Computed values

Q: What does HSE give for Na on Cd's site in Mg3CdTe4 (P-43m) (an ordered alloy) (remark: not converged with the cell's size; a lower state may be missing; a charge may not be stable; not checked against measurements)?
A: The zero-phonon line for electron capture in charge state 0 is 2.44 eV, the reorganization energy for electron capture by the q = 0 defect is 0.41 eV, the mean phonon energy E_ph for capture of an electron by the 0 charge state is 23 meV, the lower bound on the Huang–Rhys factor S for electron capture in charge state 0 is 18.1, the classical activation energy for non-radiative electron capture by a centre of charge 0 is 2.51 eV and the luminescence peak if a centre of charge 0 captures an electron radiatively is 2.03 eV.

Task: estimate the r2SCAN + defect scattering theory result for a F_i center in Ni2Al3 (P-3m1) (displacing one Ni atom from its lattice site) (remark: not checked against measurements; less reliable, as a host atom has left its site).
Answer: average residual resistivity per at.% over crystal directions, dilute limit 29.2 μΩ cm per at.%, a-axis residual resistivity per atomic percent in the dilute limit 25.4 μΩ cm per at.% and specific residual resistivity along the c axis (dilute limit) 36.7 μΩ cm per at.%

Q: What does r2SCAN+rVV10 give for a 2-atom In cluster on Mo(110), with half a layer of O in threefold hollows (2×1) (lowest flat-lying form)?
A: The shortest In-In bond length in the cluster is 3.11 angstrom, the shortest bond length to surface O is 2.52 angstrom, the sum of the Bader charges of the cluster atoms is 0.74 e, the sum of the Hirshfeld spin moments of the cluster atoms is 0.0 μB and the adhesion energy from a single-point free-cluster reference at the supported geometry (positive if bound) is 4.24 eV.

Task: estimate the transition-state theory on r2SCAN+rVV10 result for one NH3 molecule in amorphous SiO_x (x = 1.75) in a supercell of composition Si40O70 (at one cell's bottleneck, in a ring of 8 Si and 8 O atoms, centred 2.12 Å from the nearest atom of the undisturbed glass, closest contact H to O 2.26 Å) (remark: not checked against measurements; the glass is a bond-switching model; may hold only below about 10^3 Pa; uncertain by an order of magnitude or more; a real film may be far more permeable).
Answer: log10 P at 25 °C for that cell (dilute-gas permeability P in mol/(m·s·Pa)) -27.2